Computed values

crystal, space group, theory, result
SrNiF4, Cmc21, r2SCAN+U, energy of the lowest non-altermagnetic order relative to the lowest altermagnetic order -23.8 meV per magnetic atom
Mo1 O3 Y1, Pnma, r2SCAN+U, energy of the lowest non-altermagnetic order relative to the lowest altermagnetic order 3.8 meV per magnetic atom; mean altermagnetic spin-splitting energy ⟨ΔE⟩ 0.023 eV; largest altermagnetic splitting between spin-up and spin-down bands 0.17 eV
Mn1 O6 Sm2 Ti1, P2₁/c, r2SCAN+U, energy of the lowest non-altermagnetic order relative to the lowest altermagnetic order -1.5 meV per magnetic atom
hexagonal MnNiGa, P6₃/mmc, DFT (r2SCAN), energy of the lowest non-altermagnetic order relative to the lowest altermagnetic order -77.1 meV per magnetic atom